Computed values

## RuCl(CO)$_3$* → Ru(CO)$_3$* + Cl* on Al/Ru-terminated RuAl(110)
r2SCAN+rVV10//rev-vdW-DF2 results
remark: this method puts whole depositions too far uphill; the slab's lower magnetic state isn't used
reaction energy relative to isolated adsorbed species, without coadsorbate interactions: 0.18 eV

## amorphous SiO2 with 4.1 OH per nm², reaction O-H* + O-GeH3* → (O)2GeH2* + H2 (later ligand exchange; following O-H* + Ge2H6 → O-GeH3* + GeH4; the grafted Ge is bonded to one O of the surface; GeH3 = germyl), 1.45 nm² cell
r2SCAN+rVV10 results
remark: not checked against measurements; may be largely strain; one patch of a glass that a learned potential made
reaction energy ΔE$_r$ to the isolated products: 0.52 eV
pre-desorption reaction energy (to adsorbed products): 0.45 eV
desorption energy of the gaseous product: 0.07 eV

## dissociation of adsorbed H$_2$O into adsorbed OH and H on F-precovered Ru(0001) (11.8 F atoms per nm²), 1.02 nm² cell
rev-vdW-DF2 results
remark: not checked against measurements
reaction energy relative to isolated adsorbed species, without coadsorbate interactions: 1.53 eV

## H abstraction from adsorbed Hhfac, leaving hfac* and H*, on the (100) surface of Rh, Hhfac: hexafluoroacetylacetone (enol), hfac: hexafluoroacetylacetonate
rev-vdW-DF2 results
remark: not checked against measurements
reaction energy relative to isolated adsorbed species, without coadsorbate interactions: 0.01 eV

## LiF(100), ligand transfer F* + SiI4 → I* + SiFI3, which hands I to a top Li atom (originally bonded to 5 F), 1.18 nm² cell
HSE06-D3(BJ)//r2SCAN+rVV10 results
remark: not checked against measurements; the product has a lower form
ΔE$_r$ from isolated reactants to desorbed products: 1.06 eV
product desorption energy: 1.32 eV

## hydrogenated amorphous silicon (a-Si:H) containing 10% hydrogen (H$_{12}$Si$_{108}$ supercell), reaction Si-Si + HBr → Si-Br + H-Si of one molecule with one Si-Si bond, at one 2.43 Å bond picked for a low transition state, with the attacked Si bonded to 4 Si, and the leaving Si to 4 Si at angles of 94°, 104° and 126° to the bond
PBE0-D3(BJ) on r2SCAN+rVV10 geometries results
remark: the same calculation in r2SCAN+rVV10 missed its lab check on reaction energies; a learned potential made the glass; other bonds change too; some cells of the glass have a lower form
Δ$_r$E relative to the infinitely separated molecule and glass, negative if exoergic: -0.58 eV

## cleavage of SiH$_2$Cl$_2$* into SiH$_2$Cl* + Cl* on a δ-Ni$_2$Si(100) slab (cell axes b < a < c) terminated by Ni and pre-covered by 13.4 Si per nm², 1.05 nm² cell
rev-vdW-DF2 results
remark: not checked against measurements; the surface itself rearranges
reaction energy relative to isolated adsorbed species, without coadsorbate interactions: -1.37 eV

## amorphous Si4O5N2, reaction Si-N + HBr → Si-Br + H-N of one molecule with one Si-N bond, lowest found in a search over such bonds
rev-vdW-DF2 on r2SCAN+rVV10 geometries results
remark: the same calculation in r2SCAN+rVV10 missed its lab check on reaction energies; a learned potential made the glass
Δ$_r$E relative to the infinitely separated molecule and glass, negative if exoergic: -1.46 eV

## CCN(ads) → CN(ads) + C(ads) on mixed-terminated (Ni/Si) NiSi(111)
rev-vdW-DF2 results
remark: not checked against measurements; the surface itself rearranges
reaction energy relative to isolated adsorbed species, without coadsorbate interactions: 0.60 eV

## reaction Al(CH3CH(CH2)CH3)(dmap)* → Al(dmap)* + CH3CH(CH2)CH3* on Al-terminated NiAl(100), dmap: 1-dimethylamino-2-propoxide
rev-vdW-DF2 results
remark: this method puts whole depositions too far uphill
reaction energy relative to isolated adsorbed species, without coadsorbate interactions: -0.26 eV

## amorphous SiOCN with 11% H (modelled as Si40O40N18C10H14), reaction Si-N + CH3OH → Si-OCH3 + H-N of one molecule with one Si-N bond, at one 1.72 Å bond picked for a low transition state, with the attacked Si bonded to 1 O and 3 N, and the leaving N to 1 H and 2 Si at angles of 116° and 116° to the bond
PBE0-D3(BJ) on r2SCAN+rVV10 geometries results
remark: the same calculation in r2SCAN+rVV10 missed its lab check on reaction energies; the glass is a bond-switching model; the attacked bond doesn't fully break
Δ$_r$E relative to the infinitely separated molecule and glass, negative if exoergic: -0.65 eV

## Si$_{0.5}$Ge$_{0.5}$(100)-2×1 with one H saturating the dangling bond of each dimer atom, etch step (*Si)SiH3 + *Ge-H → *Si-*Ge + SiH4(g) (SiH4 leaving, with a neighbour's H; once the site has reacted with 2 H2), at the Si that starts bonded to H at 1.48, H at 1.49, H at 1.49 and Si at 2.35 Å, whose 2.35 Å bond breaks, 1.22 nm² cell
rev-vdW-DF2//r2SCAN+rVV10 results
remark: not checked against measurements; one random arrangement of the alloy; the atom is taken from another neighbour than the equation's
reaction energy (to the separated products, at the best site found): 1.19 eV

## TiI₄ + SiCl₃ → TiI₃ + SiCl₃I reaction with all species adsorbed on Si/Ti-terminated Ti₅Si₃(0001)
rev-vdW-DF2 results
remark: this method puts whole depositions too far uphill; the program warned about an electronic state
reaction energy relative to isolated adsorbed species, without coadsorbate interactions: 0.30 eV

## the reaction AlCpCl* → AlCl* + (Cp)* on Al-terminated D023-ZrAl3(110)
rev-vdW-DF2 results
remark: this method puts whole depositions too far uphill
reaction energy relative to isolated adsorbed species, without coadsorbate interactions: 0.27 eV

## β-phase Si$_3$N$_4$ (0001) surface functionalized with chlorine at 6.0 atoms/nm² and NH at 6.0 groups/nm², etch step (*N)2(*NH)SiCl + HCl(g) + H2O(g) → (*N)2SiCl2···*NH2 + H2O(g) (HCl adding across the Si-N back bond (to *NH), with H2O as the proton's relay), 1.50 nm² cell
rev-vdW-DF2//r2SCAN+rVV10 results
remark: not checked against measurements; the by-product is still bonded
ΔE$_{rxn}$ from isolated reactants to adsorbed products (before desorption): 1.38 eV
desorption energy of the gas-phase product: 0.27 eV

## SiO$_2$ glass with six Si atoms per OH group (represented by Si$_{36}$O$_{75}$H$_6$), reaction Si-OH + H2S → Si-SH + H2O of one molecule with one Si-OH bond, at one 1.61 Å bond picked for a low transition state, with the attacked Si bonded to 4 O, and the leaving O to 1 H and 1 Si at an angle of 119° to the bond
rev-vdW-DF2 on r2SCAN+rVV10 geometries results
remark: the same calculation in r2SCAN+rVV10 missed its lab check on reaction energies; the glass is a bond-switching model
ΔE$_r$ (free gas + empty glass → reacted glass + free gaseous byproduct, < 0 if favorable): 0.57 eV

## reaction TiI4* + Si* → TiI3* + SiI* on Si/Ti-terminated C54-TiSi2(131) (axes a < b < c)
rev-vdW-DF2 results
remark: this method puts whole depositions too far uphill
reaction energy relative to isolated adsorbed species, without coadsorbate interactions: -0.07 eV

## amorphous SnO2, reaction Sn-O + HBr → Sn-Br + H-O of one molecule with one Sn-O bond, at one 2.04 Å bond picked for a low transition state, with the attacked Sn bonded to 6 O, and the leaving O to 3 Sn at angles of 100° and 121° to the bond
PBE0-D3(BJ) on r2SCAN+rVV10 geometries results
remark: the same calculation in r2SCAN+rVV10 missed its lab check on reaction energies; a learned potential made the glass; other bonds change too; the search is unsure in glasses with a metal; the molecule splits at another bond first; the attacked bond doesn't fully break
Δ$_r$E relative to the infinitely separated molecule and glass, negative if exoergic: 0.32 eV

## cleavage of fluorine from surface-bound SiFI₂, with SiI₂ and F both staying adsorbed, on Mo₅Si₃(110) terminated by silicon
r2SCAN+rVV10//rev-vdW-DF2 results
remark: not checked against measurements
reaction energy relative to isolated adsorbed species, without coadsorbate interactions: -0.14 eV

## CH$_3$C(CH$_2$)NH$_2$* → CH$_3$C(CH)NH$_2$* + H* on Co/Si-terminated CoSi$_2$(110)
rev-vdW-DF2 results
remark: not checked against measurements
reaction energy relative to isolated adsorbed species, without coadsorbate interactions: 0.14 eV

## adsorbate-free amorphous Al$_2$O$_3$, ligand transfer O* + COF2 → O-COF* + F*, which hands F to a top Al atom (originally bonded to 3 O), 1.11 nm² cell
r2SCAN+rVV10 results
remark: not checked against measurements; a halogen has also taken the site of a surface O; one patch of a glass that a learned potential made
reaction energy from the separated reactants to the product, at the best site found: -3.26 eV

## Al(N(CH$_3$)$_2$)(ads) + H(ads) → Al(ads) + HN(CH$_3$)$_2$(ads) on Ni$_2$Al$_3$(10$\bar{1}$1) (Al termination)
RPBE//rev-vdW-DF2 results
remark: this method puts whole depositions too far uphill
reaction energy relative to isolated adsorbed species, without coadsorbate interactions: -0.07 eV

## bare 4H polytype SiC(11$\bar{2}$0), etch step ClF3(g) → ClF (near the surface, with no covalent bond to it) + 2 F (each on 1 Si) (ClF3 breaking its Cl-F bond), 1.07 nm² cell
r2SCAN+rVV10 results
remark: not checked against measurements; its electronic state is in doubt
reaction energy referenced to the separated reactants: -7.59 eV

## reaction SiH* → H* + Si* on Si-terminated Mo3Si(110) precovered with 4.4 Cl per nm², 1.35 nm² cell
RPBE//rev-vdW-DF2 results
remark: not checked against measurements
reaction energy relative to isolated adsorbed species, without coadsorbate interactions: 0.23 eV